DFT results

Calculations on NEt3 adsorbed on 4H-SiC(0001), with one OH on each top Si atom (molecular adsorption, coverage 1.02 nm⁻²) with rev-vdW-DF2//r²SCAN+rVV10 (remark: not checked against measurements; an idealized termination) yield an adsorption energy, defined as E(adsorbate/surface) − E(surface) − E(free adsorbate) of -0.51 eV.

With transition-state theory on ωB97M-V//r²SCAN+rVV10, we obtain for the reaction O-H* + Ru(EtCp)2 → O-Ru(EtCp)* + EtCpH (Ru(EtCp)2 = bis(ethylcyclopentadienyl)ruthenium) at a full inhibitor layer of acetylacetone (enol) (bound by Hacac + OH* → C5H7O2* + H2O; 3.6 per nm²) on amorphous Al₂O₃ surface with an OH density of 7.2 nm⁻² (1.11 nm² slab cell, gas phase at 10 Pa) (remark: not checked against measurements; crowded by its periodic images; from a constrained structure, not a true saddle; one patch of a glass that a learned potential made; the slab has a lower form; with estimated vibrations) a decadic logarithm of the rate coefficient in s⁻¹ for reaction out of the adsorbed state at 250 °C of -34.0.

With scalar-relativistic ωB97M-V, we obtain for a pair of neutral Ga and Mo atoms in vacuum (lowest state found, referenced to the free atoms) (remark: not checked against measurements) an interaction energy at a separation of 0.3 Å of 8275.5 eV, an interaction energy at a separation of 0.35 Å of 5574.6 eV, an interaction energy at a separation of 0.4 Å of 3855.7 eV, an interaction energy at a separation of 0.45 Å of 2760.5 eV, an interaction energy at a separation of 0.5 Å of 2038.3 eV and an interaction energy at a separation of 0.6 Å of 1081.2 eV.

Calculations on the gas-phase dissociative electron attachment e⁻ + nBuNH2 → nBu⁻ + NH2 (parent molecule: butylamine) with r²SCAN-D4//ωB97X-D3(BJ) (remark: not checked against measurements) yield a thermodynamic threshold energy at 0 K of 3.44 eV.

Calculations on an isolated F adatom on graphene with transition-state theory on PBEsol with r²SCAN+rVV10's prefactor (remark: the same calculation in r2SCAN+rVV10 missed its lab check on barriers) yield a jump rate per path along the easiest diffusion direction at 25 °C of 1e+07 s⁻¹, a jump rate per path along the easiest diffusion direction at 100 °C of 2.2e+08 s⁻¹, a jump rate per path along the easiest diffusion direction at 250 °C of 7.4e+09 s⁻¹ and a jump rate per path along the easiest diffusion direction at 400 °C of 5.2e+10 s⁻¹.

With rev-vdW-DF2, we obtain for the band of the N-H stretch of weakly hydrogen-bonded NH bonded to two Si (one mode per cell) at the reacting site after the step N-MoF5* + NH3 → N-MoF4(NH2)* + HF (earlier: MoF6 binds at N-H and loses F as HF; one surface proton had also moved) on β-Si3N4(0001) with 6.0 NH2 and 6.0 NH per nm² (1.5 nm² cell) (remark: not checked against measurements; the product may have lower forms) a surface-normal component of the infrared intensity per cell of 7.3 km/mol.

Calculations on the reaction N-H* + GaMe3 → N-GaMe2* + CH4 (first ligand exchange) on NH₂-functionalized Si(100)-(2×1) with one NH₂/H pair on each dimer, identically oriented throughout the row (simulation cell of area 1.18 nm²) with r²SCAN+rVV10 (remark: its k-points omit Γ, so the gap may be too wide) yield an E_HOMO − E_vac of the slab before the reaction step of -4.53 eV, an energy of the slab's lowest unoccupied state relative to the vacuum level before reaction of -3.01 eV and an energy of the slab's highest occupied state with respect to vacuum after reaction and desorption of any gaseous byproduct of -4.77 eV.

Calculations on the reaction H2O* → OH* + H* on Si-terminated CoSi2(111) precovered with 5.4 SiCl per nm² (A = 1.12 nm²) with rev-vdW-DF2 (remark: not checked against measurements) yield a ΔE_r (each adsorbed species calculated separately) of -0.45 eV.